fluorite-structured NiSi2(111)-Si surface with 1 Ni adatom/cell (termination with the outermost layer 0.78 Å above the (Ni) layer beneath it, 151 Å² surface supercell) was studied in r2SCAN meta-GGA, where its mean nickel–nickel bond length between added atoms and the underlying surface equals 2.55 Å and its mean Si-Ni bond length between added atoms and substrate equals 2.25 Å.
The reaction Ru(tmm)(CO)3 → Ru(tmm)(CO)2* + CO* (Ru(tmm)(CO)3 = tricarbonyl(trimethylenemethane)ruthenium) at a full inhibitor layer of 1,2,4-triazole (bound by triazole → C2H3N3*; 3.8 per nm²), less one molecule per cell, on bare Ru(0001) (1.57 nm² cell) was studied in optB88-vdW//r2SCAN+rVV10 (remark: not checked against measurements; the inhibitors move aside, over an unknown barrier; the top may be a constrained point on the way into the layer), where its apparent activation energy relative to the separated reactants equals -0.53 eV and its transition-state destabilization by the inhibitor (positive if raised), inhibited minus uninhibited surface at their respective best sites equals 2.62 eV.
Within transition-state theory on rev-vdW-DF2//r2SCAN+rVV10, the etch step (*O)2SiF2 + COF2(g) → (*O)SiF3 + *OCOF (COF2 breaking the Si-O back bond) on SiO2(0001) (α-quartz, 9.7 geminal SiOH/nm²) (computational cell spanning 1.44 nm² in the surface plane) (remark: r2SCAN+rVV10 missed its lab check on barriers) is found to have a common logarithm of the rate in s⁻¹ per empty site for crossing the barrier from the gas at 1 Torr and 25 °C of -39.9, a common logarithm of the rate in s⁻¹ per empty site for crossing the barrier from the gas at 1 Torr and 250 °C of -23.0, a common logarithm of the rate in s⁻¹ per empty site for crossing the barrier from the gas at 1 Torr and 600 °C of -13.8, a log10(k/s⁻¹) for barrier crossing from the adsorbed state at 25 °C of -34.0, a log10(k/s⁻¹) for barrier crossing from the adsorbed state at 250 °C of -15.0 and a log10(k/s⁻¹) for barrier crossing from the adsorbed state at 600 °C of -5.0.
Within r2SCAN meta-GGA, interstitial chlorine diffusion in rhodium metal [Fm-3m, #225] (remark: not checked against measurements; the small cell strains the interstitial, raising its energy; the small cell strains the saddle, raising its energy) is found to have an E_m (3D diffusion, without ZPE) of 1.31 eV and a ZPE-corrected migration barrier for 3D diffusion of 1.30 eV.
Within DFT (PBEsol), N at the coincidence interface of Mo(110) with bcc Ta(110) (one solute atom per 0.63 nm², matched at 9:8 surface cells, rotated by 19.5°, Ta strained by 1.1% and 1.1%) (remark: not checked against measurements; an idealized interface, with no sites tried inside the Ta; an atom of the conductor has entered the other material) is found to have a solute trapping energy at the most stable trap site relative to an interstitial site in bulk Mo, negative if trapped of -1.89 eV.
Within LAK on r2SCAN geometries, a Ga atom (bonded to 4 O; 3.39 Å from the defect) at an O vacancy holding one H (charge -1; as H on metal; the missing O was bonded to 3 Ga; nearest metals Ga at 1.4 Å, In at 2.1 Å, Zn at 2.4 Å, Ga at 3.3 Å and Ga at 3.4 Å) in non-crystalline In–Ga–Zn oxide with [In]:[Ga]:[Zn] = 1:3:2 (remark: such values missed their lab check; a learned potential made the glass; metals trap two of the electrons, and in HSE06 such forms are almost never as stable as charge +1) is found to have a NQCC C_Q for Ga-71 of 17.6 MHz.
The reaction Si-H* + SiHCl3 → Si-Cl* + SiH2Cl2 (ligand's swap with surface hydrogen) on H-saturated Si(100)-2×1 (two H per dimer, one on each Si) (calculated in a cell of 1.18 square nanometers) was studied in r2SCAN+rVV10, where its zero-point vibrational energy (ZPVE) correction to the barrier from the adsorbed state equals -0.02 eV, its zero-point correction to E_TS − E(separated reactants) equals 0.00 eV, its ZPE correction to E_ads (before reaction) equals 0.02 eV and its zero-point energy correction to the reaction energy (separated reactants to separated products) equals 0.00 eV.
Within B2GP-PLYP-D3(BJ)//ωB97X-D3(BJ), the gas-phase dissociative electron attachment e⁻ + RuClBr3 → RuBr3 + Cl⁻ (remark: not checked against measurements) is found to have a thermochemical threshold at 0 K of -0.69 eV.
An O atom (bonded to 1 In and 2 Ga at 1.81 to 2.22 Å) in amorphous In-Ga oxide (In:Ga = 1:1) (defect-free, quenched sample 4) was studied in HSE06 on r2SCAN geometries (remark: such values missed their lab check; a learned potential made the glass), where its ¹⁷O C_Q equals 6.17 MHz.
A freestanding 0.5-nm-thick (100)-oriented thin film of niobium [Im-3m, #229] (3-layer slab at 300 K, current in the [001] direction) was studied in r2SCAN meta-GGA (remark: not checked against measurements), where its ballistic conductance per unit width G/W equals 7.37 G₀/nm, its Sharvin conductance per unit area equals 1.15 ×10¹⁵ S/m², its ratio of ballistic conductance per cross-sectional area to that of the bulk equals 0.601 and its bulk-normalized conductivity (CRTA, same τ as bulk) equals 0.584.
a V_O centre in the near-interface region of the Al2O3/4H-SiC(0001) system (0.8 Å into the amorphous Al2O3 from interface 1, the Si face, (0001), of 4H-SiC against Al2O3, total charge 0, reaction: the O vacancy + H2 → 2 H on its cations) was studied in RPBE (remark: one path at one site in one model; not checked against measurements), where its energy barrier from the initial state to the transition state equals 1.11 eV, its reverse energy barrier equals 1.33 eV and its energy of reaction (final minus initial state) equals -0.21 eV.
the transition state of the gas-phase reaction HfCp2Cl2 + SiH3OH → Hf(OSiH3)Cp2Cl + HCl (singlet path; second reactant: a molecular model of a lone silanol, in its smallest model; surface modeled: silica) was studied in ωB97X-D3(BJ), where its r(H–Cl) for the bond being formed equals 1.63 Å and its forming-bond H-Cl Mayer BO equals 0.45.
Silicon replacing zirconium (SiZr) in baddeleyite (zirconium dioxide) (total magnetic moment 0 μB for q = 0 and 1 μB for q = -1, metastable configuration at q = 0) was studied in HSE06 hybrid DFT (remark: such values missed their lab check), where its reorganization energy in charge state 0, from the optimized geometry of charge state -1 equals 1.98 eV, its Huang–Rhys factor for lattice relaxation after the charge-state change -1 → 0, evaluated in charge state 0 equals 42, its ħΩ (charge 0, 0/-1 configuration coordinate) equals 44 meV and its ħΩ (charge -1, 0/-1 configuration coordinate) equals 26 meV.
A Ga atom (bonded to 5 O; to 6 O without the defect; 3.67 Å from the defect) at an O vacancy holding two H (charge 0; as two H on metals; the missing O was bonded to 3 In and 1 Zn; nearest metals In at 1.9 Å, In at 2.5 Å, In at 2.5 Å, Zn at 2.6 Å and In at 3.6 Å) in non-crystalline In–Ga–Zn oxide with [In]:[Ga]:[Zn] = 5:1:3 was studied in HSE06 on r2SCAN geometries (remark: such values missed their lab check; a learned potential made the glass; the sign means little, as η is near 1), where its NQCC C_Q for Ga-71 equals -17.7 MHz.
S segregant at the Ti-terminated Ru(0001)/TiN(111) coincidence interface (one impurity atom per 1.01 nm², near-coincidence match of 16:13 surface cells, in-plane rotation 13.9°, misfit accommodated by straining TiN 0.3% and 0.3%) was studied in r2SCAN meta-GGA (remark: not checked against measurements; an idealized interface, with no sites tried inside the TiN; the conductor would break within itself first), where its fracture-surface segregation energy of a solute from a substitutional site in bulk Ru to the TiN fracture surface, negative if bound equals -5.72 eV.
gaseous InF3(NHMe2)⁺ (doublet, in loosely held pieces, cation of: (dimethylamine)trifluoroindium) was studied in ωB97X-D3(BJ), where its minimum In-F distance equals 1.896 Å and its R_In–N equals 4.633 Å.
Cu substituting for Si at the Σ11 (113)[1-10] symmetric tilt grain boundary in fluorite CoSi2 (one solute atom per 0.94 nm²) was studied in r2SCAN meta-GGA (remark: not checked against measurements; the host has moments that may be an artifact; the fracture surfaces are metastable), where its Δ(2γ_int) per solute atom in the Rice-Wang model, solute in the as-cleaved position (negative = embrittling) equals 0.73 eV, its areal change in separation energy caused by the solute, with no solute rearrangement to other sites on the fracture surface equals 0.12 J/m² and its E_seg^FS (substitutional in bulk CoSi2 → as-cleaved surface site, negative = bound) equals -0.53 eV.
Within RPBE, interstitial C in the coincidence interface between Ta-terminated WC-type TaN(0001) and Si-terminated NiSi2(111) (one impurity atom per 0.88 nm², near-coincidence match of 7:12 surface cells, in-plane rotation 10.9°, misfit accommodated by straining TaN -1% and -1%) (remark: the same calculation in r2SCAN missed its lab check; an idealized interface, with no sites tried inside the TaN; the conductor would break within itself first) is found to have a Rice-Wang change in cleavage work per impurity atom (negative when embrittling), impurity left on the NiSi2 side of the cleaved interface of 1.40 eV.
MoCl5 adsorbed on a free monolayer of MoS2 (coverage 0.72 per nm², intact) was studied in ωB97M-V//r2SCAN+rVV10 (remark: not checked against measurements), where its E_slab+ads − E_slab − E_ads,free equals -0.56 eV.
A Zn atom (bonded to 5 O; 3.47 Å from the defect) at an O vacancy holding one H (charge +1; as H on metal; the missing O was bonded to 1 In, 1 Ga and 1 Zn; nearest metals Ga at 1.6 Å, Zn at 2.0 Å, In at 2.4 Å, Zn at 3.5 Å and Zn at 3.7 Å) in non-crystalline In–Ga–Zn oxide with [In]:[Ga]:[Zn] = 2:1:2 was studied in HSE06 on r2SCAN geometries (remark: such values missed their lab check; a learned potential made the glass), where its C_Q (e²qQ/h) of ⁶⁷Zn equals -15.0 MHz.
Within r2SCAN-D4/SMD//B3LYP-D4 with 12 explicit outer waters, the aqueous equilibrium [NbF5(OH)]⁻ ⇌ [NbOF5]²⁻ + H⁺ (remark: the same calculation in ωB97M-V/SMD missed its lab check; the method's mean absolute error on like measurements is 2.6 log units) is found to have an ionisation constant pKa at 25 °C of 0.8.
aqueous-phase scission of the zirconium–oxygen bond in Zr(OH)3-OZr(OH)3 (a molecular model for ZrO2) by H3PO4 (microsolvated by 3 extra waters, 1 mol/L etchant, metal binds the entering ligand first) was studied in r2SCAN-D4/SMD//B3LYP-D4 (remark: this method missed its lab check; includes the metal's uptake of water; the metal may hold too few waters; forms with a further bridge, which can be much lower, were left out), where its ΔG of the reactant complex vs. separated reactants (25 °C) equals -86.5 kJ/mol, its first transition-state free energy referenced to the reactants at infinite separation (zirconium–oxygen bond formation, 25 °C) equals -79.7 kJ/mol, its Gibbs energy change at 25 °C from the separated reactants to the first intermediate (bond uncleaved, metal bearing a new group other than water) equals -119.9 kJ/mol, its free energy of the second transition state (formation of the Zr–O bond) relative to the isolated reactants at 25 °C equals -79.2 kJ/mol, its Gibbs free energy change at 25 °C from the separated reactants to the second intermediate, with the bond intact and a new non-water ligand on the metal center equals -114.2 kJ/mol and its free energy of the third transition state (2 hydrogen transfers) relative to the isolated reactants at 25 °C equals -77.2 kJ/mol.
Within r2SCAN+rVV10, the etch step HBr(g) → Br (on 1 Al) + H (on 1 O) (HBr splitting its H-Br bond, starting over Al and O) on a-Al2O3 surface at a coverage of 7.2 F nm⁻² (computational cell spanning 1.11 nm² in the surface plane) (remark: not checked against measurements; a lower path may exist; a surface atom is also pulled from its site; one patch of a glass that a learned potential made; the surface is metastable, as it has a lower form) is found to have an activation energy from the adsorbed state of 0.38 eV and an E_TS (relative to separated reactants) of -0.26 eV.
a Si vacancy with added 4 H near the interface of nitrided SiO2 on 4H-SiC(11-20) (interface 1, depth 2.2 Å on the 4H-SiC side) was studied in HSE06 hybrid DFT (remark: one site in one model; the defect moves or rebonds away from this site; not checked against measurements), where its E_B (positive = exothermic binding) from 4 atomic H, same charge +2 on both sides of the reaction equals 12.31 eV and its binding energy (positive if bound) relative to 4 free H atoms (Fermi level at the VBM of 4H-SiC) equals 12.87 eV.